DFT results

PBE0-D3(BJ)/SMD//B3LYP-D4 predicts that the H3PO4-aided aqueous reaction of water with the SiO2 model cluster SiF3-OSiH3 that breaks the Si–O bond (3 further explicit waters, etchant at 1 mol/L, associative path) (remark: this method missed its lab check) has a reactant-complex free energy at 25 °C, referenced to the free reactants of 22.0 kJ/mol, a ΔG_TS1 relative to the sum of the isolated reactants (Si–O bond making, T = 25 °C) of 41.1 kJ/mol, a ΔG for forming the first intermediate, an adduct, from the separate reactants at 25 °C of 17.6 kJ/mol, a Gibbs free energy of the second intermediate (adduct) relative to the separated reactants at 25 °C of 26.0 kJ/mol, a ΔG(INT3, adduct) vs. separated reactants at 25 °C of 27.5 kJ/mol and a Gibbs free energy of the fourth transition state (Si-O bond cleavage) relative to the separated reactants at 25 °C of 47.2 kJ/mol.
r2SCAN+rVV10 gives the band of the O-H stretch of hydrogen-bonded OH bonded to two Hf (2 modes per cell) at the reacting site before the step O-H* + SiMe3(NMe2) → O-SiMe3* + HNMe2 on hydroxylated monoclinic HfO2(001) (bridging OH density 7.6 nm⁻²) (1.1 nm² cell) (remark: not checked against measurements) a per-cell infrared absorption intensity for light polarized normal to the surface of 8.2 km/mol.
transition-state theory on optB88-vdW//r2SCAN+rVV10 gives the reaction O-H* + HfCl4 → O-HfCl3* + HCl at a full inhibitor layer of bis(dimethylamino)dimethylsilane (bound by SiMe2(NMe2)2 + H* → SiC4H12N* + C2H7N; 1.4 per nm²) on Cu2O(100) with bridging OH at an areal density of 5.6/nm², standing in for copper's native oxide (1.43 nm² cell, gas at 10 Pa) (remark: not checked against measurements; with estimated vibrations) a lg(r_net / s⁻¹) per site, competing pathways excluded, T = 150 °C of 0.5, a lg(r_net / s⁻¹) per site, competing pathways excluded, T = 250 °C of 2.8 and a lg(r_net / s⁻¹) per site, competing pathways excluded, T = 350 °C of 2.8.
r²SCAN predicts that Hf0.75Zr0.25O2 in the tetragonal P42/nmc phase (stress-free, one quasi-random Hf24Zr8O64 cell) (remark: not checked against measurements) has a mean electronic dielectric constant of 4.82.
r2SCAN+rVV10 gives a slab model of the orthorhombic Pca21 Hf0.5Zr0.5O2 (001) surface (free-standing, 6 cation layers) (polar axis c, Hf and Zr in alternate planes, at +1.5% biaxial strain, bare, faces named by its polarization as cut) (remark: not checked against measurements; the film left that phase as it relaxed, and what it became depends on the search) a half the slab's total excess 2D stress along the 5.11 Å lattice vector (tensile positive) of -7.50 N/m, a surface excess stress per side of the slab, at right angles to the 5.11 Å cell axis (negative if compressive) of -4.78 N/m and an excess shear stress abs(σ_12) per slab surface (axis 1 along the 5.11 Å lattice vector) of 0.06 N/m.
rev-vdW-DF2 predicts that CpTiCl3* + Al(CH3)2Cl* → CpTiCl2* + Al(CH3)2Cl2* on the Al-terminated γ-TiAl(110) surface (remark: this method puts whole depositions too far uphill) has a ΔE_r (each adsorbed species calculated separately) of -0.83 eV.
RPBE on rescaled r2SCAN geometries gives a freestanding 1.67-nm-thick (001)-oriented thin film of NiSi (space group Pnma, No. 62) (24 atomic layers, both faces Si-terminated and cut 0.59 Å above the next Ni layer, 300 K, current along [010]) (remark: not checked against measurements; a slightly lower magnetic state may exist) a ballistic conductance per width G/W at -0.2 eV relative to the Fermi level of 10.7 G₀/nm, a ballistic conductance per width G/W at -0.1 eV relative to the Fermi level of 10.8 G₀/nm, a ballistic conductance per width G/W at +0.1 eV relative to the Fermi level of 11.3 G₀/nm and a ballistic conductance per width G/W at +0.2 eV relative to the Fermi level of 11.0 G₀/nm.
r2SCAN+rVV10 predicts that benzene adsorbed on a free monolayer of MoS2 (coverage 0.72 per nm², intact) has a shortest nonbonded distance from C of the adsorbed species to S of the substrate surface of 3.46 Å.
ωB97M-V//ωB97X-D3(BJ) predicts that gaseous W(OH)2 (name: dihydroxotungsten) (remark: the singlet is spin-contaminated, so the true gap is probably about twice this; a ground state's spin is unsure) has an electronic energy difference (singlet minus triplet) of 0.35 eV.
r2SCAN+rVV10//rev-vdW-DF2 gives the (201) RhSi surface (space group Pnma, No. 62) (outer planes as cut: RhSi/Rh/Si/Si at depths of 0.0/0.3/0.6/1.0 Å, axes: 5.6 × 3.1 × 6.4 Å) (remark: not checked against measurements) a specific surface energy of 2.7 J/m^2.
r2SCAN+rVV10 predicts that the reaction Al(CH3)3(g) → Al(CH3)2* + CH3* (dissociative adsorption; Al(CH3)2 goes to the C atom and CH3 to the Si atom) at an atom of a step's edge and a top atom bonded to it (bare C and bare Si) on otherwise H-covered 4H-SiC(0001) with bilayer steps (2.62 nm² cell) has a zero-point vibrational energy (ZPVE) correction to the reaction energy of the product relative to the separated reactants of 0.06 eV.
RPBE on r2SCAN+rVV10 geometries predicts that single Sb atom on freestanding monolayer h-BN with a divacancy (remark: not checked against measurements; leaving the opening costs more) has an energy barrier for passing through the monolayer from the landing site of 1.54 eV.
r2SCAN+rVV10//rev-vdW-DF2 predicts that the reaction Ru(cymene)(chd)* → Ru(cyclo[C(C(CH3)2)CHCHC(CH3)CHCH])(chd)* + H* on Ru(0001) (chd: 1,3-cyclohexadiene, cymene: p-cymene) (remark: this method puts whole depositions too far uphill; a bond is so stretched that an adsorbate may be little more than its pieces) has a ΔE_r (each adsorbed species calculated separately) of -2.47 eV.
PBE0-D3(BJ)//ωB97X-D3(BJ) predicts that the BCl2⁺ + NSi2H6 + 2e⁻ channel in electron ionization of gas-phase BCl2(NSi2H6) (remark: not checked against measurements) has a 0 K thermochemical threshold energy of 13.10 eV.
r²SCAN gives the β-Ga2O3 twin boundary with twin plane (201) (remark: may depend on the cell's size) a nearest-neighbor Ga-Ga distance of 2.98 Å, a shortest Ga-O distance of 1.81 Å and a nearest-neighbor O-O distance of 2.47 Å.
ωB97M-V//ωB97X-D3(BJ) gives gaseous RuO3 (name: ruthenium trioxide) an O 2p contribution to the orbital occupied by the extra electron at the optimized anion geometry of 52 %, a Ru 4d contribution to the orbital occupied by the extra electron at the optimized anion geometry of 46 % and an excess-electron orbital RMS radius (optimised anion) of 1.4 Å.